Computed values

amorphous oxide with a metal composition of In:Ga:Zn = 5:1:6, Zn atom (bonded to 4 O; to 5 O without the defect; 2.70 Å from the defect) at an O vacancy (charge 0; the missing O was bonded to 1 In and 2 Zn; nearest metals In at 1.3 Å, Zn at 1.7 Å, Zn at 2.7 Å, Zn at 2.8 Å and Zn at 3.2 Å) | DFT (r2SCAN) (remark: not checked against measurements; a learned potential made the glass; includes a lasting rearrangement of the glass; with the core hole its sign may differ) | initial-state ΔBE(Zn 1s) vs. the Zn mean in the defect-free film 0.39 eV | Zn 1s binding energy shift without final-state effects, relative to the same atom in the absence of the defect 0.30 eV
amorphous GaZnO_x (Ga/Zn = 2/1), Zn atom (bonded to 4 O; to 3 O without the defect; 3.83 Å from the defect) at interstitial H (charge +1; as a hydroxyl; nearest metals Ga at 2.3 Å, Ga at 2.4 Å, Ga at 2.6 Å, Zn at 2.6 Å and Zn at 3.0 Å) | DFT (r2SCAN) (remark: not checked against measurements; a learned potential made the glass; without the cell's charged background, about 0.2 eV higher per unit of positive charge; with the core hole its sign may differ) | initial-state ΔBE(Zn 1s) vs. the Zn mean in the defect-free film 0.21 eV | Zn 1s binding energy shift without final-state effects, relative to the same atom in the absence of the defect -0.37 eV
amorphous GaZnO_x (Ga/Zn = 1/2), Zn atom (neighbours O at 1.89, 1.89, 2.13 and 2.14 Å; nearest metal Zn at 2.73 Å; 3.43 Å from the defect) at an O vacancy (charge +2; the missing O was bonded to 3 Zn; nearest metals Zn at 1.8 Å, Zn at 1.9 Å, Ga at 3.0 Å, Ga at 3.1 Å and Ga at 3.2 Å) | DFT (r2SCAN) (remark: not checked against measurements; a learned potential made the glass; includes a lasting rearrangement of the glass; without the cell's charged background, about 0.2 eV higher per unit of positive charge; with the core hole its sign may differ) | initial-state ΔBE(Zn 1s) vs. the Zn mean in the defect-free film 0.38 eV | Zn 1s binding energy shift without final-state effects, relative to the same atom in the absence of the defect 1.18 eV
amorphous GaZnO_x (Ga/Zn = 1/5), Zn atom (bonded to 4 O; 2.87 Å from the defect) at interstitial H (charge -1; as H on metal; nearest metals Zn at 1.6 Å, Zn at 1.6 Å, Zn at 2.8 Å, Zn at 2.9 Å and Zn at 3.2 Å) | DFT (r2SCAN) (remark: not checked against measurements; a learned potential made the glass; usually not the lowest form at this charge; includes a lasting rearrangement of the glass; without the cell's charged background, about 0.2 eV higher per unit of positive charge; with the core hole its sign may differ) | initial-state ΔBE(Zn 1s) vs. the Zn mean in the defect-free film -0.06 eV | Zn 1s binding energy shift without final-state effects, relative to the same atom in the absence of the defect -0.12 eV
amorphous GaZnO_x (Ga/Zn = 1/1), Zn atom (bonded to 4 O; 3.70 Å from the defect) at an O vacancy holding two H (charge +2; as one H on metal and a hydroxyl; the missing O was bonded to 2 Ga and 1 Zn; nearest metals Ga at 1.5 Å, Zn at 2.4 Å, Ga at 2.5 Å, Zn at 3.1 Å and Zn at 3.3 Å) | DFT (r2SCAN) (remark: not checked against measurements; a learned potential made the glass; without the cell's charged background, about 0.2 eV higher per unit of positive charge; with the core hole its sign may differ) | initial-state ΔBE(Zn 1s) vs. the Zn mean in the defect-free film 0.35 eV | Zn 1s binding energy shift without final-state effects, relative to the same atom in the absence of the defect -0.09 eV
amorphous InZnO_x (In/Zn = 5/1), Zn atom (bonded to 5 O; to 4 O without the defect; 3.47 Å from the defect) at interstitial H (charge -1; as a hydroxyl; nearest metals In at 2.6 Å, In at 2.7 Å, In at 2.7 Å, In at 3.0 Å and In at 3.1 Å) | DFT (r2SCAN) (remark: not checked against measurements; a learned potential made the glass; it may ionize in a larger cell; metals trap two of the electrons, and in HSE06 such forms are almost never as stable as charge +1; includes a lasting rearrangement of the glass; without the cell's charged background, about 0.2 eV higher per unit of positive charge; with the core hole its sign may differ) | initial-state ΔBE(Zn 1s) vs. the Zn mean in the defect-free film 0.09 eV | Zn 1s binding energy shift without final-state effects, relative to the same atom in the absence of the defect -0.45 eV
amorphous In-Ga-Zn oxide (In:Ga:Zn = 1:3:6), Zn atom (bonded to 4 O; to 5 O without the defect; 2.14 Å from the defect) at an O vacancy (charge +2; the missing O was bonded to 1 Ga and 3 Zn; nearest metals Ga at 2.0 Å, Zn at 2.1 Å, Zn at 2.7 Å, Zn at 2.8 Å and Ga at 3.4 Å) | DFT (r2SCAN) (remark: not checked against measurements; a learned potential made the glass; without the cell's charged background, about 0.2 eV higher per unit of positive charge; with the core hole its sign may differ) | initial-state ΔBE(Zn 1s) vs. the Zn mean in the defect-free film -0.11 eV | Zn 1s binding energy shift without final-state effects, relative to the same atom in the absence of the defect 0.28 eV
InGaZnO4 in the amorphous state, Zn atom (with a share of the trapped electrons; neighbours O at 1.92, 1.99 and 2.04 Å; nearest metal Zn at 2.47 Å; 1.81 Å from the defect) at an O vacancy with one H 2.7 Å away (charge -1; as H on metal; the missing O was bonded to 1 In and 2 Zn; the metals nearest to the vacant site are Zn at 1.2 Å, Zn at 1.8 Å, In at 2.3 Å, Ga at 2.9 Å and Ga at 2.9 Å) | DFT (r2SCAN) (remark: not checked against measurements; a learned potential made the glass; metals trap two of the electrons, and in HSE06 such forms are almost never as stable as charge +1; without the cell's charged background, about 0.2 eV higher per unit of positive charge; with the core hole its sign may differ) | initial-state ΔBE(Zn 1s) vs. the Zn mean in the defect-free film 0.33 eV | Zn 1s binding energy shift without final-state effects, relative to the same atom in the absence of the defect 0.74 eV
amorphous In-Ga-Zn oxide (In:Ga:Zn = 2:1:1), Zn atom (bonded to 4 O; 3.56 Å from the defect) at an O vacancy holding one H (charge +1; as H on metal; the missing O was bonded to 1 In and 2 Ga; nearest metals Ga at 1.7 Å, Ga at 2.2 Å, In at 2.3 Å, In at 3.0 Å and Zn at 3.4 Å) | DFT (r2SCAN) (remark: not checked against measurements; a learned potential made the glass; without the cell's charged background, about 0.2 eV higher per unit of positive charge; with the core hole its sign may differ) | initial-state ΔBE(Zn 1s) vs. the Zn mean in the defect-free film -0.23 eV | Zn 1s binding energy shift without final-state effects, relative to the same atom in the absence of the defect 0.02 eV
amorphous oxide with a metal composition of In:Ga:Zn = 2:1:2, Zn atom (bonded to 4 O; to 5 O without the defect; 3.62 Å from the defect) at an O vacancy (charge +2; the missing O was bonded to 2 In and 1 Zn; nearest metals In at 1.7 Å, In at 2.4 Å, Zn at 2.8 Å, Ga at 3.1 Å and Zn at 3.5 Å) | DFT (r2SCAN) (remark: not checked against measurements; a learned potential made the glass; without the cell's charged background, about 0.2 eV higher per unit of positive charge; with the core hole its sign may differ) | initial-state ΔBE(Zn 1s) vs. the Zn mean in the defect-free film 0.38 eV | Zn 1s binding energy shift without final-state effects, relative to the same atom in the absence of the defect 0.07 eV
amorphous InZnO_x (In/Zn = 2/1), Zn atom (neighbours O at 2.05, 2.10, 2.10 and 2.23 Å; H at 1.70 Å; nearest metal Zn at 2.80 Å; 1.7 Å from the defect) at an O vacancy holding one H (charge -1; as H on metal; the missing O was bonded to 2 In and 1 Zn; nearest metals In at 1.4 Å, In at 2.0 Å, Zn at 3.1 Å, Zn at 3.2 Å and In at 3.7 Å) | DFT (r2SCAN) (remark: not checked against measurements; a learned potential made the glass; metals trap two of the electrons, and in HSE06 such forms are almost never as stable as charge +1; includes a lasting rearrangement of the glass; without the cell's charged background, about 0.2 eV higher per unit of positive charge; with the core hole its sign may differ) | initial-state ΔBE(Zn 1s) vs. the Zn mean in the defect-free film 0.45 eV | Zn 1s binding energy shift without final-state effects, relative to the same atom in the absence of the defect 0.40 eV
amorphous In-Zn oxide (In:Zn = 1:2), Zn atom (bonded to 4 O; 3.07 Å from the defect) at interstitial H (charge -1; as a hydroxyl; nearest metals Zn at 2.7 Å, In at 2.7 Å, Zn at 2.8 Å, Zn at 3.1 Å and Zn at 3.1 Å) | DFT (r2SCAN) (remark: not checked against measurements; a learned potential made the glass; it may ionize in a larger cell; metals trap two of the electrons, and in HSE06 such forms are almost never as stable as charge +1; includes a lasting rearrangement of the glass; without the cell's charged background, about 0.2 eV higher per unit of positive charge; with the core hole its sign may differ) | initial-state ΔBE(Zn 1s) vs. the Zn mean in the defect-free film 0.68 eV | Zn 1s binding energy shift without final-state effects, relative to the same atom in the absence of the defect 0.05 eV
amorphous Ga-Zn oxide (Ga:Zn = 5:1), Zn atom (bonded to 4 O; 3.40 Å from the defect) at an O vacancy (charge +2; the missing O was bonded to 3 Ga; nearest metals Ga at 2.2 Å, Ga at 2.3 Å, Ga at 2.4 Å, Ga at 2.9 Å and Ga at 3.3 Å) | DFT (r2SCAN) (remark: not checked against measurements; a learned potential made the glass; without the cell's charged background, about 0.2 eV higher per unit of positive charge; with the core hole its sign may differ) | initial-state ΔBE(Zn 1s) vs. the Zn mean in the defect-free film -0.07 eV | Zn 1s binding energy shift without final-state effects, relative to the same atom in the absence of the defect 0.11 eV
amorphous oxide with a metal composition of In:Ga:Zn = 2:1:3, Zn atom (with a share of the trapped electrons; neighbours O at 1.90 and 2.01 Å; nearest metal In at 2.55 Å; 1.17 Å from the defect) at an O vacancy (charge 0; the missing O was bonded to 1 In and 2 Zn; nearest metals Zn at 1.2 Å, In at 1.8 Å, Zn at 2.5 Å, Zn at 3.3 Å and Zn at 3.3 Å) | DFT (r2SCAN) (remark: not checked against measurements; a learned potential made the glass; with the core hole its sign may differ) | initial-state ΔBE(Zn 1s) vs. the Zn mean in the defect-free film 1.33 eV | Zn 1s binding energy shift without final-state effects, relative to the same atom in the absence of the defect 1.44 eV
amorphous InZnO_x (In/Zn = 1/5), Zn atom (bonded to 4 O and 1 H; to 5 O without the defect; 2.19 Å from the defect) at interstitial H (charge -1; as H on metal; nearest metals Zn at 1.6 Å, In at 1.9 Å, Zn at 2.2 Å, Zn at 3.1 Å and In at 3.2 Å) | DFT (r2SCAN) (remark: not checked against measurements; a learned potential made the glass; usually not the lowest form at this charge; includes a lasting rearrangement of the glass; without the cell's charged background, about 0.2 eV higher per unit of positive charge; with the core hole its sign may differ) | initial-state ΔBE(Zn 1s) vs. the Zn mean in the defect-free film 0.30 eV | Zn 1s binding energy shift without final-state effects, relative to the same atom in the absence of the defect 0.34 eV
amorphous InZnO_x (In/Zn = 1/3), Zn atom (bonded to 4 O and 1 H; to 4 O without the defect; 2.24 Å from the defect) at interstitial H (charge -1; as H on metal; nearest metals Zn at 1.7 Å, In at 1.9 Å, Zn at 2.2 Å, In at 2.5 Å and Zn at 2.9 Å) | DFT (r2SCAN) (remark: not checked against measurements; a learned potential made the glass; usually not the lowest form at this charge; without the cell's charged background, about 0.2 eV higher per unit of positive charge; with the core hole its sign may differ) | initial-state ΔBE(Zn 1s) vs. the Zn mean in the defect-free film -0.41 eV | Zn 1s binding energy shift without final-state effects, relative to the same atom in the absence of the defect -0.10 eV
amorphous In-Ga-Zn oxide (In:Ga:Zn = 3:2:1), Zn atom (neighbours O at 1.92, 1.92, 2.03 and 2.23 Å; nearest metal In at 3.08 Å; 2.61 Å from the defect) at an O vacancy (charge +2; the missing O was bonded to 1 In, 1 Ga and 2 Zn; nearest metals In at 2.2 Å, Zn at 2.3 Å, Ga at 2.5 Å, Zn at 2.6 Å and In at 3.6 Å) | DFT (r2SCAN) (remark: not checked against measurements; a learned potential made the glass; includes a lasting rearrangement of the glass; without the cell's charged background, about 0.2 eV higher per unit of positive charge; with the core hole its sign may differ) | initial-state ΔBE(Zn 1s) vs. the Zn mean in the defect-free film 0.74 eV | Zn 1s binding energy shift without final-state effects, relative to the same atom in the absence of the defect 0.61 eV
amorphous oxide with a metal composition of In:Ga:Zn = 1:3:2, Zn atom (bonded to 4 O; to 5 O without the defect; 1.95 Å from the defect) at an O vacancy (charge 0; the missing O was bonded to 2 Ga and 1 Zn; nearest metals Ga at 1.5 Å, Ga at 1.5 Å, Zn at 2.0 Å, Ga at 2.9 Å and Zn at 3.5 Å) | DFT (r2SCAN) (remark: not checked against measurements; a learned potential made the glass; with the core hole its sign may differ) | initial-state ΔBE(Zn 1s) vs. the Zn mean in the defect-free film 0.79 eV | Zn 1s binding energy shift without final-state effects, relative to the same atom in the absence of the defect 0.87 eV
amorphous InZnO_x (In/Zn = 1/1), Zn atom (bonded to 5 O; 3.34 Å from the defect) at interstitial H (charge -1; as a hydroxyl; nearest metals Zn at 2.3 Å, Zn at 2.5 Å, In at 2.8 Å, Zn at 3.3 Å and In at 3.3 Å) | DFT (r2SCAN) (remark: not checked against measurements; a learned potential made the glass; it may ionize in a larger cell; metals trap two of the electrons, and in HSE06 such forms are almost never as stable as charge +1; without the cell's charged background, about 0.2 eV higher per unit of positive charge; with the core hole its sign may differ) | initial-state ΔBE(Zn 1s) vs. the Zn mean in the defect-free film -0.25 eV | Zn 1s binding energy shift without final-state effects, relative to the same atom in the absence of the defect 0.01 eV
amorphous In-Ga-Zn oxide (In:Ga:Zn = 1:1:4), Zn atom (bonded to 4 O; 2.95 Å from the defect) at interstitial H (charge -1; as H on metal; nearest metals Zn at 1.6 Å, Zn at 1.8 Å, Zn at 2.7 Å, Zn at 3.0 Å and Ga at 3.1 Å) | DFT (r2SCAN) (remark: not checked against measurements; a learned potential made the glass; usually not the lowest form at this charge; without the cell's charged background, about 0.2 eV higher per unit of positive charge; with the core hole its sign may differ) | initial-state ΔBE(Zn 1s) vs. the Zn mean in the defect-free film 0.00 eV | Zn 1s binding energy shift without final-state effects, relative to the same atom in the absence of the defect 0.04 eV
amorphous In-Ga-Zn oxide (In:Ga:Zn = 2:3:1), Zn atom (bonded to 3 O; to 4 O without the defect; 3.59 Å from the defect) at interstitial H (charge -1; as a hydroxyl; nearest metals Ga at 2.3 Å, In at 2.7 Å, In at 2.8 Å, In at 3.1 Å and Ga at 3.2 Å) | DFT (r2SCAN) (remark: not checked against measurements; a learned potential made the glass; it may ionize in a larger cell; metals trap two of the electrons, and in HSE06 such forms are almost never as stable as charge +1; without the cell's charged background, about 0.2 eV higher per unit of positive charge; with the core hole its sign may differ) | initial-state ΔBE(Zn 1s) vs. the Zn mean in the defect-free film 0.15 eV | Zn 1s binding energy shift without final-state effects, relative to the same atom in the absence of the defect 0.26 eV
amorphous oxide with a metal composition of In:Ga:Zn = 1:2:1, Zn atom (bonded to 4 O; 2.90 Å from the defect) at interstitial H (charge -1; as H on metal; nearest metals Ga at 1.6 Å, Zn at 2.6 Å, Ga at 2.8 Å, Zn at 2.9 Å and In at 3.0 Å) | DFT (r2SCAN) (remark: not checked against measurements; a learned potential made the glass; usually not the lowest form at this charge; includes a lasting rearrangement of the glass; without the cell's charged background, about 0.2 eV higher per unit of positive charge; with the core hole its sign may differ) | initial-state ΔBE(Zn 1s) vs. the Zn mean in the defect-free film -0.19 eV | Zn 1s binding energy shift without final-state effects, relative to the same atom in the absence of the defect 0.07 eV
amorphous In-Ga-Zn oxide (In:Ga:Zn = 1:4:1), Zn atom (neighbours O at 1.88, 1.93, 2.07 and 2.08 Å; nearest metal Ga at 2.85 Å; 2.22 Å from the defect) at an O vacancy (charge +2; the missing O was bonded to 1 In, 2 Ga and 1 Zn; nearest metals Ga at 1.9 Å, Zn at 2.2 Å, In at 2.3 Å, Ga at 2.4 Å and Ga at 3.5 Å) | DFT (r2SCAN) (remark: not checked against measurements; a learned potential made the glass; includes a lasting rearrangement of the glass; without the cell's charged background, about 0.2 eV higher per unit of positive charge; with the core hole its sign may differ) | initial-state ΔBE(Zn 1s) vs. the Zn mean in the defect-free film 0.21 eV | Zn 1s binding energy shift without final-state effects, relative to the same atom in the absence of the defect 0.55 eV